DFT results

At the LDA level, triclinic ZnHgSn$_2$P$_3$Sb (No. 1) shows a volume of 24.8 Å³/atom.
According to r2SCAN+SOC, orthorhombic K$_2$PtAs$_2$ (No. 63) has a volume of 28.1 Å³/atom.
According to PET-MAD-S 1.6 (machine-learned potential), ScWN3 (Pm) has a volume of 13.8 Å³/atom.
At the vdW-DF3-opt1 level, rhombohedral YC$_6$ (No. 166) shows a volume of 10.2 Å³/atom.